First-principles data

PtTe6(21-31) surface in R-3, No. 148; r²SCAN+rVV10; work function φ: 4.65 eV
LaNi2Rh3(11-22) surface in P6/mmm, No. 191, no spin; r²SCAN; work function φ: 4.01 eV
YCoAl(301) surface in Imma, No. 74; r²SCAN; work function φ: 3.06 eV
LiScPt2 in Fm-3m, (221) surface; r²SCAN; work function φ: 3.99 eV
GeTe2(11-20) surface in P-3m1, No. 164; r²SCAN+rVV10; work function φ: 5.13 eV
TbNiGa4 in Cmcm, (010) surface, no spin; r²SCAN; work function φ: 4.30 eV
Ni5AlSe(001) surface in P4/mmm, No. 123, no spin; r²SCAN; work function φ: 4.64 eV
Ba2Sb in I4/mmm, (101) surface; GGA-PBEsol; work function φ: 2.14 eV
IrBi2(001) surface in P2_1/c, No. 14; r²SCAN; work function φ: 4.32 eV
NdCo3Si2 in P6/mmm, (20-21) surface, no spin; r²SCAN; work function φ: 3.91 eV
CoMoN2 in P63/mmc, (0001) surface; r²SCAN; work function φ: 3.61 eV
α-Zr(10-12) surface; r²SCAN; work function φ: 3.42 eV; vs measured: Zr (P63/mmc): work function = 4.05 eV (thermionic)
La2Ni2Se(0001) surface in P6_3/mmc, No. 194; r²SCAN; work function φ: 4.55 eV
Co3Ir2Zn2Ga4(01-13) surface in P-3m1, No. 164, no spin; GGA-PBEsol; work function φ: 4.90 eV
Ac2Pd6Si(01-12) surface in P-3m1, No. 164; r²SCAN; work function φ: 3.26 eV
Zr5Sn3O(0001) surface in P6_3/mcm, No. 193; r²SCAN; work function φ: 3.32 eV